Nb2Ru5SnB2 in P4/mbm, 119Sn Mössbauer spectrum by DFT (r2SCAN) => isomeric shift of Sn referred to CaSnO3 or SnO2 1.25 mm/s, Sn quadrupole splitting -0.75 mm/s, zz component of the Sn electric-field-gradient tensor in its principal axis system 9.00 ×10²¹ V/m², asymmetry parameter η of the Sn EFG tensor 0.00
cubic SnRhFeHf in #216, 119Sn Mössbauer spectrum by DFT (r2SCAN) => isomeric shift of Sn referred to CaSnO3 or SnO2 1.21 mm/s, Sn quadrupole splitting -0.04 mm/s, zz component of the Sn electric-field-gradient tensor in its principal axis system 0.54 ×10²¹ V/m², asymmetry parameter η of the Sn EFG tensor 0.00
monoclinic VSnNaO5 in #15, 119Sn Mössbauer spectrum by DFT (r2SCAN) => isomeric shift of Sn referred to CaSnO3 or SnO2 0.09 mm/s, Sn quadrupole splitting 1.74 mm/s, zz component of the Sn electric-field-gradient tensor in its principal axis system -21.0 ×10²¹ V/m², asymmetry parameter η of the Sn EFG tensor 0.06
rhombohedral Sn2Ag4Se5 in #166, 119Sn Mössbauer spectrum by r²SCAN+rVV10 => isomeric shift of Sn referred to CaSnO3 or SnO2 3.47 mm/s, Sn quadrupole splitting -0.05 mm/s, zz component of the Sn electric-field-gradient tensor in its principal axis system 0.66 ×10²¹ V/m², asymmetry parameter η of the Sn EFG tensor 0.00
monoclinic Sn2CeK3Se6 in #12, 119Sn Mössbauer spectrum by r²SCAN+rVV10 => isomeric shift of Sn referred to CaSnO3 or SnO2 3.24 mm/s, Sn quadrupole splitting 0.02 mm/s, zz component of the Sn electric-field-gradient tensor in its principal axis system -0.26 ×10²¹ V/m², asymmetry parameter η of the Sn EFG tensor 0.04
orthorhombic SnFeMg14 in #38, 119Sn Mössbauer spectrum by DFT (r2SCAN) => isomeric shift of Sn referred to CaSnO3 or SnO2 2.18 mm/s, Sn quadrupole splitting 0.14 mm/s, zz component of the Sn electric-field-gradient tensor in its principal axis system -1.71 ×10²¹ V/m², asymmetry parameter η of the Sn EFG tensor 0.12
IrCuSn2 in P-3m1, 119Sn Mössbauer spectrum by DFT (r2SCAN) => isomeric shift of Sn referred to CaSnO3 or SnO2 1.84 mm/s, Sn quadrupole splitting -0.75 mm/s, zz component of the Sn electric-field-gradient tensor in its principal axis system 9.07 ×10²¹ V/m², asymmetry parameter η of the Sn EFG tensor 0.00
orthorhombic Sn2Pd8Sc in #71, 119Sn Mössbauer spectrum by DFT (r2SCAN) => isomeric shift of Sn referred to CaSnO3 or SnO2 1.58 mm/s, Sn quadrupole splitting 0.41 mm/s, zz component of the Sn electric-field-gradient tensor in its principal axis system 4.30 ×10²¹ V/m², asymmetry parameter η of the Sn EFG tensor 0.99
orthorhombic SnClF (stannous chlorofluoride) in #62, 119Sn Mössbauer spectrum by r²SCAN+rVV10 => isomeric shift of Sn referred to CaSnO3 or SnO2 3.84 mm/s, Sn quadrupole splitting 1.62 mm/s, zz component of the Sn electric-field-gradient tensor in its principal axis system -19.3 ×10²¹ V/m², asymmetry parameter η of the Sn EFG tensor 0.26
tetragonal SnMnSc2C in #123, 119Sn Mössbauer spectrum by DFT (r2SCAN) => isomeric shift of Sn referred to CaSnO3 or SnO2 1.76 mm/s, Sn quadrupole splitting 0.67 mm/s, zz component of the Sn electric-field-gradient tensor in its principal axis system -7.99 ×10²¹ V/m², asymmetry parameter η of the Sn EFG tensor 0.22
tetragonal Sn2ZnY in #123, 119Sn Mössbauer spectrum by DFT (r2SCAN) => isomeric shift of Sn referred to CaSnO3 or SnO2 2.31 mm/s, Sn quadrupole splitting -1.63 mm/s, zz component of the Sn electric-field-gradient tensor in its principal axis system 19.1 ×10²¹ V/m², asymmetry parameter η of the Sn EFG tensor 0.45
RbCeSn2Br8 in P-1, 119Sn Mössbauer spectrum by DFT (r2SCAN) => isomeric shift of Sn referred to CaSnO3 or SnO2 3.91 mm/s, Sn quadrupole splitting 1.07 mm/s, zz component of the Sn electric-field-gradient tensor in its principal axis system -12.7 ×10²¹ V/m², asymmetry parameter η of the Sn EFG tensor 0.24
triclinic C12H8MnN2Se3Sn in #2, 119Sn Mössbauer spectrum by r²SCAN+rVV10 => isomeric shift of Sn referred to CaSnO3 or SnO2 1.53 mm/s, Sn quadrupole splitting -0.74 mm/s, zz component of the Sn electric-field-gradient tensor in its principal axis system 7.82 ×10²¹ V/m², asymmetry parameter η of the Sn EFG tensor 0.95
trigonal Sn6PtNi2 in #162, 119Sn Mössbauer spectrum by DFT (r2SCAN) => isomeric shift of Sn referred to CaSnO3 or SnO2 2.27 mm/s, Sn quadrupole splitting 1.15 mm/s, zz component of the Sn electric-field-gradient tensor in its principal axis system -12.8 ×10²¹ V/m², asymmetry parameter η of the Sn EFG tensor 0.74
Ba3Sn2Sb4 in C2/c, 119Sn Mössbauer spectrum by r²SCAN+rVV10 => isomeric shift of Sn referred to CaSnO3 or SnO2 2.03 mm/s, Sn quadrupole splitting 0.69 mm/s, zz component of the Sn electric-field-gradient tensor in its principal axis system -7.99 ×10²¹ V/m², asymmetry parameter η of the Sn EFG tensor 0.50
monoclinic Sn2PaCs3Te6 in #12, 119Sn Mössbauer spectrum by r²SCAN+rVV10 => isomeric shift of Sn referred to CaSnO3 or SnO2 3.66 mm/s, Sn quadrupole splitting 0.14 mm/s, zz component of the Sn electric-field-gradient tensor in its principal axis system -1.69 ×10²¹ V/m², asymmetry parameter η of the Sn EFG tensor 0.23
tetragonal SnCdPbCl6 in #102, 119Sn Mössbauer spectrum by r²SCAN+rVV10 => isomeric shift of Sn referred to CaSnO3 or SnO2 4.38 mm/s, Sn quadrupole splitting 0.19 mm/s, zz component of the Sn electric-field-gradient tensor in its principal axis system -2.12 ×10²¹ V/m², asymmetry parameter η of the Sn EFG tensor 0.66
orthorhombic Sn(CH3)2(SCN)2 in #59, 119Sn Mössbauer spectrum by r²SCAN+rVV10 => isomeric shift of Sn referred to CaSnO3 or SnO2 1.40 mm/s, Sn quadrupole splitting 4.18 mm/s, zz component of the Sn electric-field-gradient tensor in its principal axis system -49.4 ×10²¹ V/m², asymmetry parameter η of the Sn EFG tensor 0.36
monoclinic Sn2AgBaSe6 in #15, 119Sn Mössbauer spectrum by r²SCAN+rVV10 => isomeric shift of Sn referred to CaSnO3 or SnO2 1.68 mm/s, Sn quadrupole splitting -1.30 mm/s, zz component of the Sn electric-field-gradient tensor in its principal axis system 15.5 ×10²¹ V/m², asymmetry parameter η of the Sn EFG tensor 0.31
ScTiSnN in P63mc, 119Sn Mössbauer spectrum by DFT (r2SCAN) => isomeric shift of Sn referred to CaSnO3 or SnO2 2.06 mm/s, Sn quadrupole splitting 2.46 mm/s, zz component of the Sn electric-field-gradient tensor in its principal axis system -29.7 ×10²¹ V/m², asymmetry parameter η of the Sn EFG tensor 0.00
tetragonal RuSnMnO6 in #102, 119Sn Mössbauer spectrum by DFT (r2SCAN) => isomeric shift of Sn referred to CaSnO3 or SnO2 0.20 mm/s, Sn quadrupole splitting 0.50 mm/s, zz component of the Sn electric-field-gradient tensor in its principal axis system 5.20 ×10²¹ V/m², asymmetry parameter η of the Sn EFG tensor 0.99
monoclinic SnAcCsSe3 in #11, 119Sn Mössbauer spectrum by r²SCAN+rVV10 => isomeric shift of Sn referred to CaSnO3 or SnO2 2.90 mm/s, Sn quadrupole splitting 1.02 mm/s, zz component of the Sn electric-field-gradient tensor in its principal axis system -12.3 ×10²¹ V/m², asymmetry parameter η of the Sn EFG tensor 0.09
tetragonal SnAl4Ga3Sr2 in #115, 119Sn Mössbauer spectrum by DFT (r2SCAN) => isomeric shift of Sn referred to CaSnO3 or SnO2 2.06 mm/s, Sn quadrupole splitting 1.02 mm/s, zz component of the Sn electric-field-gradient tensor in its principal axis system -12.3 ×10²¹ V/m², asymmetry parameter η of the Sn EFG tensor 0.00
tetragonal SnAuBaNaS4 in #82, 119Sn Mössbauer spectrum by r²SCAN+rVV10 => isomeric shift of Sn referred to CaSnO3 or SnO2 1.38 mm/s, Sn quadrupole splitting -0.15 mm/s, zz component of the Sn electric-field-gradient tensor in its principal axis system 1.83 ×10²¹ V/m², asymmetry parameter η of the Sn EFG tensor 0.00